Simulation summary

| compound | system | theory | remark | result |
|---|---|---|---|---|
| clean GaSb(110) surface | reaction Zn (adatom) + Ga (top layer) → Zn (top layer) + Ga (adatom) (an adatom's exchange into the top layer), lateral cell area of 1.58 nm² | r2SCAN+rVV10 | not checked against measurements | activation barrier 0.89 eV; reverse barrier 0.72 eV |
| low-density non-crystalline InGaZnO4 (mass density 5.53 g/cm³) | O atom (bonded to 2 Ga and 1 Zn; 3.20 Å from the defect) at an O vacancy holding one H (charge -1; as H on metal; the missing O was bonded to 4 In; nearest metals In at 1.9 Å, In at 2.0 Å, In at 2.5 Å, In at 2.7 Å and Ga at 3.6 Å) | DFT (r2SCAN) | not checked against measurements; a learned potential made the glass; metals trap two of the electrons, and in HSE06 such forms are almost never as stable as charge +1; includes a lasting rearrangement of the glass; without the cell's charged background, about 0.2 eV higher per unit of positive charge; with the core hole its sign may differ | initial-state O 1s binding-energy shift (relative to its element's mean in the defect-free film) 0.30 eV; initial-state O 1s binding-energy shift (relative to the same atom without the defect) -0.11 eV |
| surface obtained from bare amorphous HfO2 by removing 0.8 O per nm² and filling the vacated sites with S | A = 1.20 nm² per surface cell | r2SCAN+rVV10 | from a provisional projection; one patch of a glass that a learned potential made | mean S-Hf ICOHP (added S bonded to 3 Hf) -3.57 eV; mean S-Hf bond order ICOBI (added S bonded to 3 Hf) 0.63 |
| bare W(110) surface | reaction Hf(MeCp)2Me(OMe) → C14H19HfO* + H* (by C-H scission; Hf(MeCp)2Me(OMe) = methoxo(methyl)bis(methylcyclopentadienyl)hafnium) at a full inhibitor layer of 3-hexyne (bound by hexyne → C6H9* + ½ H2; 3.4 per nm²), slab cell with a surface area of 1.48 nm² | rev-vdW-DF2//r2SCAN+rVV10 | not checked against measurements | transition-state energy (relative to the separated reactants) 1.43 eV; activation barrier (from the adsorbed state) 2.06 eV; shift of the transition-state energy by the inhibitor (inhibited less uninhibited surface, each at its best site) 3.82 eV |